Computed values

non-crystalline In–Ga–Zn oxide with [In]:[Ga]:[Zn] = 1:3:6, O atom (bonded to 1 In, 1 Ga and 1 Zn; 2.93 Å from the defect) at an O vacancy holding one H (charge +1; as H on metal; the missing O was bonded to 2 Ga and 1 Zn; nearest metals Ga at 1.8 Å, Ga at 1.8 Å, Zn at 2.6 Å, Zn at 3.2 Å and Ga at 3.4 Å) | r²SCAN (remark: such values missed their lab check; a learned potential made the glass) | quadrupole coupling C_Q of ¹⁷O 4.71 MHz | field-gradient asymmetry η 0.38
gallium zinc oxide (amorphous, 2 Ga per 1 Zn), O atom (bonded to 2 Ga and 1 Zn at 1.87 to 2.00 Å), sample 8, generated by quenching, no defect introduced | LAK on r²SCAN geometries (remark: such values missed their lab check; a learned potential made the glass) | quadrupole coupling C_Q of ¹⁷O 2.50 MHz